At the r2SCAN meta-GGA level, Sn₂IrCa (Cmcm, no. 63) shows a solar absorptance αs (flat surface) of 48 %, a plasmonic FOM (−Re ε/Im ε) at 633 nm of 0.00, a R at 633 nm of 45 %, a T_vis (daylight, 10 nm thick film) of 29 %, a reflectivity difference ΔR between polarisations at λ = 633 nm of 10 points and an average interband ε2 from 800 to 2500 nm of 22.3.
At the r2SCAN meta-GGA level, Zn₅CuLi₃ (P-3m1, no. 164) shows a solar absorptance αs (flat surface) of 23 %, a plasmonic FOM (−Re ε/Im ε) at 300 nm of 1.26, a R at 300 nm of 64 %, a T_vis (daylight, 10 nm thick film) of 27 %, a reflectivity difference ΔR between polarisations at λ = 300 nm of 4 points and a middle principal plasma frequency normalised by the highest of 0.95.
At the r2SCAN meta-GGA level, ordered Pd₂Ga₀.₅Al₂.₅ (P-3m1, no. 164) shows a solar absorptance αs (flat surface) of 42 %, a plasmonic FOM (−Re ε/Im ε) at 633 nm of 0.25, a R at 633 nm of 59 %, a T_vis (daylight, 10 nm thick film) of 32 %, a reflectivity difference ΔR between polarisations at λ = 633 nm of 11 points and a middle principal plasma frequency normalised by the highest of 1.
At the r2SCAN meta-GGA level, CaPdZn (Pnma) shows a solar absorptance αs (flat surface) of 34 %, a plasmonic FOM (−Re ε/Im ε) at 633 nm of 0.54, a R at 633 nm of 65 %, a T_vis (daylight, 10 nm thick film) of 31 %, a reflectivity difference ΔR between polarisations at λ = 633 nm of 13 points and a middle principal plasma frequency normalised by the highest of 0.84.
At the r²SCAN+rVV10 level, In₂Ba₇SbN₂ (Cmmm, no. 65) shows a solar absorptance αs (flat surface) of 60 %, a plasmonic FOM (−Re ε/Im ε) at 633 nm of 0.00, a R at 633 nm of 41 %, a T_vis (daylight, 10 nm thick film) of 32 % and a reflectivity difference ΔR between polarisations at λ = 633 nm of 14 points.
At the r²SCAN+rVV10 level, IrZr₂ (I4/mcm, no. 140) shows a solar absorptance αs (flat surface) of 41 %, a plasmonic FOM (−Re ε/Im ε) at 633 nm of 0.00, a R at 633 nm of 55 %, a T_vis (daylight, 10 nm thick film) of 21 %, a reflectivity difference ΔR between polarisations at λ = 633 nm of 5 points and an average interband ε2 from 800 to 2500 nm of 49.7.
According to r2SCAN meta-GGA, Pt₂CaGe₂ (I4/mmm, no. 139) has a solar absorptance αs (flat surface) of 38 %, a plasmonic FOM (−Re ε/Im ε) at 633 nm of 0.59, a R at 633 nm of 54 %, a T_vis (daylight, 10 nm thick film) of 48 % and a reflectivity difference ΔR between polarisations at λ = 633 nm of 20 points.
At the r²SCAN+rVV10 level, CsCl-type HgLi (Pm-3m, no. 221) shows a solar absorptance αs (flat surface) of 19 %, a plasmonic FOM (−Re ε/Im ε) at 532 nm of 1.21, a R at 532 nm of 75 %, a T_vis (daylight, 10 nm thick film) of 23 %, a reflectivity difference ΔR between polarisations at λ = 532 nm of 0 points and a middle principal plasma frequency normalised by the highest of 1.
At the r2SCAN meta-GGA level, Pt₃Ge₂ (Cmcm, no. 63) shows a solar absorptance αs (flat surface) of 41 %, a plasmonic FOM (−Re ε/Im ε) at 633 nm of 0.15, a R at 633 nm of 57 % and a T_vis (daylight, 10 nm thick film) of 27 %.
At the r²SCAN+rVV10 level, Zr₄N₅ (C2/m, no. 12) shows a solar absorptance αs (flat surface) of 65 %, a plasmonic FOM (−Re ε/Im ε) at 633 nm of 0.00 and a R at 633 nm of 26 %.
According to r2SCAN meta-GGA, Pt₃OsZr₂Sc₂ (Pn-3m, no. 224) has a solar absorptance αs (flat surface) of 40 %, a plasmonic FOM (−Re ε/Im ε) at 633 nm of 0.10, a R at 633 nm of 49 %, a T_vis (daylight, 10 nm thick film) of 36 %, a reflectivity difference ΔR between polarisations at λ = 633 nm of 0 points and a middle principal plasma frequency normalised by the highest of 1.
At the r2SCAN meta-GGA level, Pt₄CsGe₄ (I4/m, no. 87) shows a solar absorptance αs (flat surface) of 54 %, a plasmonic FOM (−Re ε/Im ε) at 633 nm of 0.00, a R at 633 nm of 48 % and a T_vis (daylight, 10 nm thick film) of 23 %.